Q: What does r2SCAN give for LaMn16Rh15Si16 in #8?
A: The net magnetic moment μ is 1.26 μB per atom.

Task: estimate the r2SCAN result for Sc3AlB in #221.
Answer: mass density 2.86 g/cm3, energy above the convex hull of competing phases 161 meV atom⁻¹, cohesive energy per atom 4.71 eV atom⁻¹ and electronic DOS g(EF) 0.98 per eV per atom

Task: estimate the the study of doping limits (r²SCAN, against HSE06's band edges) result for CaTi2SnO6 in #38.
Answer: upper limit of the Fermi level under n-type doping, measured down from the CBM 0.74 eV and VBM-referenced Fermi energy at the hole-doping limit 0.49 eV

Task: estimate the HSE06 result for PbBiO(PO4) in P-1.
Answer: theoretical E_gap 4.67 eV

Q: What does r2SCAN give for ZnGa36N36 in #156 (treated as non-magnetic)?
A: The theoretical E_gap is 0.43 eV.

Q: What does r2SCAN give for the (001) surface of CoPdP in P4/nmm (no spin)?
A: The γ_surf is 1.47 J/m^2.

Q: What does r2SCAN give for Zr4PdCd in #123?
A: The shear elastic modulus is 40 GPa and the tensile modulus is 107 GPa.

Task: estimate the r2SCAN result for GaAl2N3 in #8.
Answer: ion-clamped dielectric constant (r²SCAN) 4.56